Formula & System & Functional & Remark & Result \\
\hline
gaseous ReF2 & name: rhenium difluoride & B2GP-PLYP-D3(BJ)//ωB97X-D3(BJ) & - & ΔE_elec (quartet − sextet) 0.43 eV \\
gas-phase dissociative ionization e⁻ + RuEt(CO) → Ru(CO) + C2H5⁺ + 2 e⁻ & - & B2GP-PLYP-D3(BJ)//ωB97X-D3(BJ) & not checked against measurements & Eth (thermochemical, 0 K) 10.60 eV \\
Mo(NMe2)4 adsorbed on β-Si3N4(0001) with 6.0 NH2 and 6.0 NH per nm² & coverage 0.67 per nm², intact & r²SCAN+rVV10 & - & nearest nonbonded approach of adsorbate Mo to surface H 3.46 Å \\
gas-phase ion-pair formation e⁻ + ZrCp2Cl → ZrCpCl⁺ + Cp⁻ + e⁻ & - & PBE0-D3(BJ)//ωB97X-D3(BJ) & not checked against measurements & Eth (thermochemical, 0 K) 8.99 eV \\
(101) surface of α-cristobalite SiO2 with a single-silanol density of 4.9 nm⁻² & B atom (in BClHO; bonded to O and Cl, and to O of the surface) of the adsorbed product of the step O-BCl2* + H2O → O-BCl(OH)* + HCl (earlier: BCl3 binds at O-H and loses Cl as HCl), coverage 0.61 per nm² & r²SCAN+rVV10 & the product may have lower forms & B–O bond length 1.35 Å; B–Cl bond length 1.78 Å; B–O bond length to the surface 1.34 Å; perpendicular height above the outermost heavy atom of the adsorbate-free substrate 0.8 Å \\
N on O's site with added H near the interface of amorphous Al2O3 on amorphous InGaZnO4 & 2.7 Å into the amorphous InGaZnO4 from interface 2 & HISS & one site in one model; includes a wider rearrangement of the stack; an unsure charge correction; its depth differs with its charge; the same calculation in HSE06 missed its lab check & E(+4/+3) − EV, with EV of amorphous InGaZnO4 1.60 eV; E(+3/0) − EV, with EV of amorphous InGaZnO4 2.54 eV \\
amorphous In-Ga-Zn oxide (In:Ga:Zn = 1:2:1) & Ga atom (neighbours O at 1.84, 1.87 and 1.91 Å; nearest metal Ga at 3.04 Å; 1.8 Å from the defect) with the most spin in its sphere at an O vacancy (charge +1; the missing O was bonded to 1 In, 2 Ga and 1 Zn; nearest metals Ga at 1.8 Å, In at 1.9 Å, Ga at 2.5 Å, Zn at 2.6 Å and Ga at 3.8 Å) & LAK on r²SCAN geometries & a learned potential made the glass; this form is never the stable one in HSE06 & s contribution to the local spin moment in the PAW sphere 0.080 electrons; p-projected spin density integrated over the atomic PAW sphere 0.085 electrons; atomic d spin population ρd within the PAW radius 0.006 electrons \\
a shorted capacitor of polar (Pca21) HfO2 (111) between Rh(111) electrodes & 6 cation planes thick, fcc Rh strained to fit the film, abrupt single-domain model, polarization counted from cubic fluorite & r²SCAN+rVV10 & not checked against measurements & out-of-plane internal field E_int in the film (positive if parallel to the polarization) 0.7 MV/cm \\